DFT results

Mg2Al2S2Se3 (P-3m1), sheet, 1 layer
functional: r2SCAN+rVV10
calculated lowest direct band-gap energy E_dir: 2.267 eV

RaN2 (C2/c)
functional: GGA-PBEsol
D(E) averaged from about 0.2 eV below to about 0.2 eV above EF: 0.563 states/eV per atom

La2Au6Al (No. 164), (11-20) surface, film 9.4 angstroms in thickness
functional: WC
electron work function: 4.13 eV

MnAl (Pm-3m), Re substituting for Al, 1 in 16
functional: r²SCAN
cell parameter a: 3.036 angstrom
average distance from the dopant site to its 8 nearest neighbors: 2.663 angstrom
relative change in volume per atom: 0.491 %

In4PbGe3Te4 (No. 6)
functional: r2SCAN+D3(BJ)
formation energy referenced to the R-3m phases of InGeTe and InPbTe: -3.320 meV atom⁻¹

G-phase MnAl12, zinc atom occupying an aluminum lattice site, substituted fraction x = 1/24
functional: optPBE-vdW
D(E) averaged from about 0.4 eV below to about 0.4 eV above EF: 0.318 states/eV per atom

CoCuSnBi (No. 156), (11-20) surface, film 6.1 angstroms in thickness
functional: HSE12
D(E) averaged from about 0.2 eV below to about 0.2 eV above EF: 0.369 states/eV per atom

SnGe2 (No. 119), (1 0 0) surface, H-capped slab of thickness 4.2 Å
functional: HSE
ionization energy: 5.12 eV

NiCu3O6 (Cmmm)
functional: MS1
D(E) averaged from about 0.4 eV below to about 0.4 eV above EF: 0.253 states/eV per atom
spin polarisation in the vicinity of the Fermi level: -14.48 %
largest local magnetic moment (spin contribution): 0.974 Bohr magnetons

FeGeOS (No. 19)
functional: PBEsol+DMFT
maximum long-time d-shell magnetic moment in the paramagnetic phase: 1.018 Bohr magnetons
largest instantaneous d-shell moment m_inst: 1.951 Bohr magnetons
m*/m_band: 2.267

ordered Hg0.2Zn0.8S0.2Se0.8 (No. 160), arsenic atom occupying a selenium lattice site (site 1 of 4), substituted fraction x = 1/12
functional: DFT-LDA
remark: doubtful: it includes the strain energy of another functional's geometry
substitution energy: 1.79 eV

CaIr4Si2 (No. 136), (0 0 1) surface, film 9.6 angstroms in thickness
functional: GGA-PBEsol
calculated band gap: 0.00 eV